Calculations on rock-salt vanadium monohydride with PBE (remark: doubtful: the cell is unstable against strain in DFT) yield an elastic constant C11 of 171.9 GPa, an elastic constant C12 of 212.5 GPa and an elastic constant C44 of -35.22 GPa.

With LDA (VWN), we obtain for CoFe7Ni6 (P4/mmm) a magnetization M of 1.53 Bohr magnetons per atom.

With HSE06@PBE, we obtain for Al4BGaN6 (Cm) (at 3 GPa) a computed electronic band gap of 4.87 eV.

Calculations on CuPt-ordered Ga0.5Al0.5As (R3m) (at 1 GPa) with PBE yield a lattice constant a of 4.040 angstrom, a cell length c of 19.78 angstrom, a ρ_calc of 4.393 g/cm^3, a mean distance to the closest neighbouring atom of 2.471 angstrom, a shortest bond length from Al to its first coordination sphere of 2.469 angstrom and a first-shell Al bond distance (max.) of 2.471 angstrom.